Calculated properties

1. reaction [Ni(C2O4)(H2O)4](aq) ⇌ [Ni(C2O4)(OH)(H2O)3]⁻(aq) + H⁺(aq), ligand, in any protonation state: oxalate: ωB97M-V/SMD//B3LYP-D4 with no outer waters and a literature proton hydration energy (remark: this method missed its lab check; the method's mean absolute error on like measurements is 4.1 log units) ionisation constant pKa at 25 °C 11.6, ΔrG° at 25 °C 66.1 kJ mol⁻¹
2. the aqueous equilibrium [Zn(NH3)2(H2O)4]²⁺ ⇌ [Zn(NH3)2(OH)(H2O)2]⁺ + H2O + H⁺: PBE0-D3(BJ)/SMD//B3LYP-D4 with no outer waters and a literature proton hydration energy (remark: the same calculation in ωB97M-V/SMD missed its lab check; the method's mean absolute error on like measurements is 4.1 log units) ionisation constant pKa at 25 °C 7.6
3. reaction [Ba(OH)(H2O)7]⁺ ⇌ [Ba(OH)2(H2O)5] + H2O + H⁺ in aqueous solution: LC-ωPBE-D3(BJ)/SMD//B3LYP-D4 with no outer waters and a literature proton hydration energy (remark: the same calculation in ωB97M-V/SMD missed its lab check; the method's mean absolute error on like measurements is 4.1 log units) ionisation constant pKa at 25 °C 18.2
4. reaction [Ge(OH)3(H2O)2]⁺ ⇌ [Ge(OH)4] + H2O + H⁺ in aqueous solution: LC-ωPBE-D3(BJ)/SMD//B3LYP-D4 with no outer waters and a literature proton hydration energy (remark: the same calculation in ωB97M-V/SMD missed its lab check; the method's mean absolute error on like measurements is 4.1 log units) ionisation constant pKa at 25 °C -9.5
5. reaction [ReO3F(H2O)2](aq) ⇌ [ReO3F(OH)]⁻(aq) + H2O + H⁺(aq): ωB97M-V/SMD//B3LYP-D4 with 12 explicit outer waters (remark: this method missed its lab check; the method's mean absolute error on like measurements is 1.6 log units) ionisation constant pKa at 25 °C 5.0, ΔrG° at 25 °C 28.7 kJ mol⁻¹
6. loss of H⁺ and H2O from [In(C6H5O2)(H2O)5]²⁺ to give [In(C6H4O2)(H2O)4]⁺ in aqueous solution, ligand, in any protonation state: catecholate: PBE0-D3(BJ)/SMD//B3LYP-D4 with 12 explicit outer waters (remark: the same calculation in ωB97M-V/SMD missed its lab check; the method's mean absolute error on like measurements is 2.2 log units) ionisation constant pKa at 25 °C -0.6
7. [Ga(OH)(H2O)5]2+ = [Ga(OH)2(H2O)4]+ + H+ (aqueous): LC-ωPBE-D3(BJ)/SMD//B3LYP-D4 with no outer waters and a literature proton hydration energy (remark: the same calculation in ωB97M-V/SMD missed its lab check; the method's mean absolute error on like measurements is 4.1 log units) ionisation constant pKa at 25 °C 1.3
8. loss of H⁺ and H2O from [Ge(H2O)4]²⁺ to give [Ge(OH)(H2O)2]⁺ in aqueous solution: PBE0-D3(BJ)/SMD//B3LYP-D4 with 12 explicit outer waters (remark: the same calculation in ωB97M-V/SMD missed its lab check; the method's mean absolute error on like measurements is 2.2 log units) ionisation constant pKa at 25 °C -2.8
9. the aqueous equilibrium [VO(H2O)5]²⁺ ⇌ [VO(OH)(H2O)4]⁺ + H⁺: PBE0-D3(BJ)/SMD//B3LYP-D4 with 12 explicit outer waters (remark: the same calculation in ωB97M-V/SMD missed its lab check; the method's mean absolute error on like measurements is 2.2 log units; a structure keeps a stray imaginary mode) ionisation constant pKa at 25 °C 1.9
10. the aqueous equilibrium [Cu(C2H7O7P2)(H2O)4]⁺ ⇌ [Cu(C2H6O7P2)(H2O)3] + H2O + H⁺, ligand, in any protonation state: 1-hydroxyethane-1,1-diphosphonate: PBE0-D3(BJ)/SMD//B3LYP-D4 with 12 explicit outer waters (remark: the same calculation in ωB97M-V/SMD missed its lab check; the method's mean absolute error on like measurements is 2.2 log units; a structure keeps a stray imaginary mode) ionisation constant pKa at 25 °C -2.8
11. reaction [ReO3(OH)(H2O)](aq) ⇌ [ReO4]⁻(aq) + H2O + H⁺(aq): DLPNO-CCSD(T)/CBS//B3LYP-D4 plus ωB97M-V/SMD solvation with no outer waters and a literature proton hydration energy (remark: the same calculation in ωB97M-V/SMD missed its lab check; the method's mean absolute error on like measurements is 4.4 log units) ionisation constant pKa at 25 °C -9.3
12. reaction [GaCl2(H2O)4]⁺ ⇌ [GaCl2(OH)(H2O)2] + H2O + H⁺ in aqueous solution: ωB97M-V/SMD//B3LYP-D4 with 12 explicit outer waters plus a DLPNO-CCSD(T) correction found without them (remark: the same calculation in ωB97M-V/SMD missed its lab check; the method's mean absolute error on like measurements is 1.9 log units) ionisation constant pKa at 25 °C 0.3